When monoclinic AuTlCl3 [C2/m] is calculated with r2SCAN+rVV10, the elastic constant (C11) is 28.7 GPa, the elastic constant (C12) is 10.8 GPa, the elastic constant (C13) is 14.3 GPa, the elastic constant (C22) is 43.9 GPa, the elastic constant (C23) is 9.1 GPa and the elastic constant (C33) is 19.8 GPa.
When triclinic C16H20CaO12P2 [P-1] is calculated with r2SCAN+rVV10, the elastic constant (C44) is 10.3 GPa, the elastic constant (C55) is 16.9 GPa, the elastic constant (C66) is 11.3 GPa, the elastic constant (C14) is 0.0 GPa, the elastic constant (C15) is -13.9 GPa and the elastic constant (C16) is -1.8 GPa.